Calculated properties

amorphous InGaZnO₄ (a-InGaZnO₄), Zn atom (bonded to 4 O; 2.33 Å from the defect) at interstitial H (charge -1; as a hydroxyl; nearest metals Ga at 2.2 Å, Zn at 2.3 Å, Ga at 2.7 Å, Ga at 2.7 Å and In at 3.0 Å) / DFT-r2SCAN (remark: not checked against measurements; a learned potential made the glass; metals trap two of the electrons, and in HSE06 such forms are almost never as stable as charge +1; without the cell's charged background, about 0.2 eV higher per unit of positive charge; with the core hole its sign may differ) / initial-state ΔBE(Zn 1s) vs. the Zn mean in the defect-free film -0.02 eV / initial-state Zn 1s core-level binding energy shift relative to the same atom in the defect-free structure 0.03 eV
a 2-atom Au cluster on bare Si(100), with buckled dimers (p(2×2)), unreacted with the surface / rev-vdW-DF2 (remark: the same calculation in r2SCAN+rVV10 missed its lab check; may include a change of the surface itself; a much lower form may have been missed; the heaped form may be barely stable, or a saddle) / energy of the heaped or upright form less the flat-lying form 2.11 eV
monoclinic HfO2 (space group P21/c), As on Hf's site, net spin 1 μB at charge -4 and 0 μB at charge -5 / DFT-r2SCAN (remark: it has rearranged away from the named sites; one charge is never the lowest (negative U); such energies were too low in their lab check) / vertical optical ionization energy, electron to the conduction band, initial charge state -5 1.58 eV
gas-phase reaction AlCl2(hmds) → AlCl2 + hmds, hmds: bis(trimethylsilyl)amido / ωB97M-V//PBE0-D3(BJ) (remark: not checked against measurements) / enthalpy of bond dissociation at 298 K 479.3 kJ mol⁻¹ / ΔG_r at 298 K and 1 bar 419 kJ mol⁻¹ / ΔG_r at 500 K and 1 bar 376 kJ mol⁻¹ / ΔG_r at 700 K and 1 bar 333 kJ mol⁻¹
InP (F-43m) at 6.25% O occupancy of the P site (1.2×10²¹ O atoms per cm³), periodic dopant array, charge state q = 0, cell fixed to the undoped r2SCAN+rVV10 lattice, no SOC / DFT-r2SCAN (remark: not checked against measurements; its carriers are neither clearly free nor bound) / VBM energy of the doped crystal relative to the pristine VBM, after alignment at the host cores -0.121 eV / valence-band-edge spectral weight after doping 87 % / O contribution to the valence band maximum 1.8 %
tungsten disilicide (space group I4/mmm), interstitial Mg diffusion / optB86b-vdW on r2SCAN geometries (remark: not checked against measurements) / barrier to migration parallel to the (001) plane 2.41 eV / upper bound on the barrier to 3D long-range migration, E_m 3.71 eV
Al-doped stepped Ru(101̄5) (one dopant atom on the Ru site 3.9 Å below the surface) / BEEF-vdW on rescaled rev-vdW-DF2 geometries (remark: the same calculation in rev-vdW-DF2 missed its lab check on pure metals) / substitution energy of Al for Ru relative to bulk Al and bulk Ru -0.80 eV
gas-phase ion-pair dissociation e⁻ + AlH₂F → AlH₂⁺ + F⁻ + e⁻ / B2GP-PLYP-D3(BJ)//ωB97X-D3(BJ) (remark: not checked against measurements) / thermochemical threshold E_th(0 K) 10.47 eV
the gas-phase ion-pair formation e⁻ + IrCp(thf) → Ir(thf)⁺ (rearranged) + Cp⁻ + e⁻, thf: tetrahydrofuran / B2GP-PLYP-D3(BJ)//ωB97X-D3(BJ) (remark: not checked against measurements; a ground state's spin is unsure) / thermochemical threshold E_th(0 K) 7.00 eV
reaction IrHCl₂⁺(g) → IrHCl(g) + Cl⁺(g) / ωB97M-V//ωB97X-D3(BJ) (remark: not checked against measurements) / E_diss at 0 K 6.93 eV
charge-compensated Ca-doped HfO₂, space group Pbcn (No. 60), 3.12% cation-site doping, 1.56% of O sites vacant, ε_xx = ε_yy = -3% referred to the polar phase's (001) plane, this phase's own lowest-energy orientation, one SQS realization, Hf₃₁CaO₆₃ / DFT-PBEsol (remark: not checked against measurements) / energy referenced to the polar Pca21 film 20.3 meV per formula unit
transition state for diffusion of F into the stepped Mo(321) surface, F at 1.8 at./nm², between its strongest binding sites on the surface and within 2.15 Å below it / rev-vdW-DF2 / wavenumber ν̃ of the lower of two localised F modes across the path in a static lattice 335 cm-1 / ν_⊥(F) (higher of two modes perpendicular to the path, fixed host) 485 cm-1
gaseous Zr(OMe)4, name: tetramethoxozirconium / r2SCAN-D4//ωB97X-D3(BJ) (remark: not checked against measurements; the ion is at best metastable) / adiabatic electron affinity -0.35 eV / anion vertical detachment energy 1.04 eV
bare (100) face of TiN, reaction [C2H6N]* + RuCp2 → C5H5* + [C2H6N]Ru(C5H5) (RuCp2 = bis(cyclopentadienyl)ruthenium) at a full inhibitor layer of bis(dimethylamino)dimethylsilane (bound by SiMe2(NMe2)2 → SiC4H12N* + C2H6N*; 1.1 per nm²), 1.78 nm² periodic slab, gas held at 10 Pa / transition-state theory on r2SCAN+rVV10 (remark: not checked against measurements; a structure isn't fully relaxed; an upper limit; assumes that the by-product leaves freely; from a constrained structure, not a true saddle; its electronic state is in doubt; the final products' energy is unknown; with estimated vibrations) / log10 of the site-normalised net rate (s⁻¹) at 150 °C, parallel reactions not considered -34.4 / log10 of the site-normalised net rate (s⁻¹) at 250 °C, parallel reactions not considered -27.8 / log10 of the site-normalised net rate (s⁻¹) at 350 °C, parallel reactions not considered -23.2
isolated slab with 5 metal-atom layers built from bulk P21/c Hf₀.₅Zr₀.₅O₂ in the (111) orientation, Hf/Zr in alternate layers, double-sided adsorption, 2 H₂O per side, cell area 49 Å² / one-shot HSE06 on r2SCAN+rVV10 orbitals and geometries (remark: not checked against measurements) / E_form from bulk monoclinic P21/c and free molecular H₂O at 0 K 111.1 meV per cation
β-Si3N4(0001) with 6.0 NH2 and 6.0 NH per nm², band of the symmetric N-H stretch of NH2 bonded to Si (2 modes per cell) at the reacting site after the step N-H* + Hf(NMe2)4 → N-Hf(NMe2)3* + HNMe2, 1.5 nm² cell / r2SCAN+rVV10 (remark: such values missed their lab check in r2SCAN+rVV10; the product may have lower forms) / intensity-weighted band center in the harmonic approximation 3501 cm-1 / anharmonic wavenumber ν̃_anh (Morse approximation) 3340 cm-1 / harmonic wavenumber after deuteration (H → D) 2532 cm-1
scandium trialuminide (space group Pm3̄m), brittle cleavage parallel to the (100) crystallographic plane, L12 structure, cut between atomic planes 2.04 Å apart, with Al and Sc outermost on one side and Al on the other / DFT-r2SCAN / traction at a rigid opening displacement of 0.15 Å 9.72 GPa / traction at a rigid opening displacement of 0.3 Å 16.2 GPa / traction at a rigid opening displacement of 0.45 Å 20.0 GPa / traction at a rigid opening displacement of 0.6 Å 21.5 GPa / traction at a rigid opening displacement of 0.67 Å 21.7 GPa / traction at a rigid opening displacement of 0.8 Å 21.2 GPa
Al(CH₃)Cl₂ adsorbed on the W(110) surface / r2SCAN+rVV10//rev-vdW-DF2 (remark: the same calculation in rev-vdW-DF2 missed its lab check; some starts fell apart, so it may be short-lived) / adsorption energy (negative values indicate binding) -2.67 eV / E_f (vs. Al(s), CH₄(g), HCl(g), H₂(g)) -4.22 eV
La/F co-substituted polar orthorhombic HfO₂, La at 12.5% of the cation sublattice and F at 6.25% of the anion sublattice, no applied stress, one quasirandom Hf₂₈La₄O₆₀F₄ supercell, single-domain homogeneous reversal, Pbcm-mediated, O crossing from one side of the cation planes to the other / r2SCAN+rVV10 / transition-state cell volume normalized per cation site 34.27 Å^3 / calculated energy band gap (at the transition state) 4.41 eV
m-zirconium dioxide, complex of the F interstitial and Ge at the Zr position, charge -1, on the O site with 3 Zr at 2.05 to 2.16 Å, atom: F with 3 Zr at 2.17 to 2.45 Å, 7 O at 2.39 to 2.77 Å and 1 Ge at 2.71 Å, part of the defect / HSE06 ΔSCF on r2SCAN geometries (remark: such values missed their lab check, which had only other elements) / F 1s core-level binding energy shift relative to substitutional F on the O site in charge state +1 -1.72 eV
hydroxylated (101) face of α-cristobalite SiO₂ with 4.9 OH nm⁻² present as single silanols, band of the symmetric C-H stretch of CH3 bonded to Si (one mode per cell) at the reacting site after the step O-H* + SiMe2(NMe2)2 → O-SiMe(NMe2)2* + CH4, cell area 1.6 nm² / DFT-PBEsol (remark: the product may have lower forms) / average bond length for the stretching mode 1.104 Å
aqueous cleavage of the Si-O bond of Si(OSiH3)2(SiH3)-OSiH3 (a cluster model of silicon's native oxide) by OH⁻, with 3 extra explicit water molecules and 1 M etchant, via an associative route / LC-ωPBE-D3(BJ)/SMD//B3LYP-D4 (remark: this method missed its lab check) / free energy of the pre-reaction complex with respect to the isolated reactants at 25 °C 43.3 kJ mol⁻¹ / G(TS1) − G(separated reactants) for Si–O formation at 25 °C 51.0 kJ mol⁻¹ / G(adduct intermediate) − G(separated reactants) at 25 °C 9.0 kJ mol⁻¹ / free energy of the second transition state (Si–O bond breaking) relative to the isolated reactants at 25 °C 32.7 kJ mol⁻¹ / relative free energy of the product complex (PC) at 25 °C, with the sum of the isolated reactants set to zero -7.2 kJ mol⁻¹
S-substituted InP (F-43m, 3.12% S occupancy on the P site, 6.1×10²⁰ cm⁻³), periodic dopant array, charge state q = 0, cell fixed to the undoped r2SCAN+rVV10 lattice, no SOC / LAK on r2SCAN geometries (remark: the same calculation in HSE06 missed its lab check; the Fermi level is uncertain; the sampled k-points may miss some valleys) / Fermi level position above the VBM 2.405 eV / increase in the optical gap ΔE_g,opt 0.878 eV
antipolar Pbca phase of Hf₀.₅Zr₀.₅O₂ with uncompensated oxygen vacancies at 3.12% of the oxygen sites, fully relaxed, single Hf₁₆Zr₁₆O₆₂ SQS / DFT-PBEsol (remark: not checked against measurements) / total energy relative to the ferroelectric orthorhombic phase (Pca21) -16.4 meV per formula unit
gas-phase dissociative electron attachment e⁻ + SnH(OMe)2 → Sn(OMe)2 + H⁻ / PBE0-D3(BJ)//ωB97X-D3(BJ) (remark: not checked against measurements) / thermochemical threshold E_th(0 K) 0.34 eV
wurtzite AlN with Be on 8.33% of the cation sites and Zr on 8.33% of the cation sites, stress-free, one quasi-random Al40Be4Zr4N48 cell / DFT-HSE06 (remark: the same calculation in r2SCAN+rVV10 missed its lab check) / electromechanical coupling coefficient k_t² 8.9 %
rutile tin dioxide, interstitial F diffusion, path: the lowest for long-range travel along one line, charge -1 / DFT-r2SCAN (remark: not checked against measurements) / lowest principal component of the activation elastic dipole tensor, transition state minus the orientation average of the ground state (positive if the crystal expands) -2.8 eV / middle principal value of the elastic dipole difference between the transition state and the orientational average of the ground state, positive for expansion 1.1 eV / maximum eigenvalue of the elastic dipole difference P_saddle − ⟨P_gs⟩, with ⟨ ⟩ the average over orientations (positive = expansive) 4.1 eV
fragmentation of gas-phase HfCl₂(OH)⁺ to OH⁺ and neutral HfCl₂ / ωB97M-V//ωB97X-D3(BJ) (remark: not checked against measurements) / E_diss at 0 K 11.19 eV
gaseous Ni(CO)3(PF3), name: tricarbonyl(trifluorophosphine)nickel / ωB97M-V//ωB97X-D3(BJ) (remark: not checked against measurements) / adiabatic electron affinity 0.13 eV / anion vertical detachment energy 2.62 eV
tetragonal (P42/nmc) Hf0.5Zr0.5O2, clamped to the polar phase's (101) plane at -3% biaxial strain, in its own lowest orientation, one quasi-random Hf16Zr16O64 cell / r2SCAN+rVV10 (remark: not checked against measurements) / orientationally averaged ε_∞ 4.92
gas-phase dissociative electron attachment e⁻ + Cu(acac)(NH3) → Cu(NH3)⁻ + acac, acac: acetylacetonato / r2SCAN-D4//ωB97X-D3(BJ) (remark: not checked against measurements) / thermochemical threshold E_th(0 K) 3.75 eV
gas-phase reaction Ru(C2H5)Cp(CO)2 → RuHCp(CO)2 + C2H4 / transition-state theory on ωB97M-V//PBE0-D3(BJ) with Lindemann falloff (remark: this method missed its lab check on main-group rates; a bond opens before this saddle, over an unknown barrier) / upper bound on the rate constant as log10(k/s⁻¹), 300 °C, 100 Pa N₂ -5.0